Computed values

We ran DD-RSH-CAM on Ir_Al in InAl3As4 (P-43m, cubic) (alloy with an ordered atomic arrangement) and found that its shortest Ir–As bond length, q = +2 is 2.36 Å, its iridium displacement from the lattice site in the +2 charge state is 0.01 Å, its shortest Ir–As bond length, q = +1 is 2.39 Å, its iridium displacement from the lattice site in the +1 charge state is 0.02 Å, its shortest Ir–As bond length, q = 0 is 2.40 Å and its iridium displacement from the lattice site in the 0 charge state is 0.12 Å.